compound	symmetry	method	result
monoclinic La4SiBiTe2	P2/m	r2SCAN+rVV10	main component Vzz of the EFG tensor at Si 0.39 ×10²¹ V/m²; asymmetry parameter of the electric field gradient at Si 0.11; main component Vzz of the EFG tensor at Bi 4.87 ×10²¹ V/m²; asymmetry parameter of the electric field gradient at Bi 0.63; modulus of the bismuth nuclear quadrupole coupling e²Qq/h 49.6 MHz; highest pure quadrupole resonance frequency of bismuth 8.01 MHz
orthorhombic intermetallic Fe3Ir3Ga2	Pmmm	r²SCAN	main component Vzz of the EFG tensor at Ga -2.93 ×10²¹ V/m²; asymmetry parameter of the electric field gradient at Ga 0.69; modulus of the gallium nuclear quadrupole coupling e²Qq/h 12.1 MHz; highest pure quadrupole resonance frequency of gallium 6.53 MHz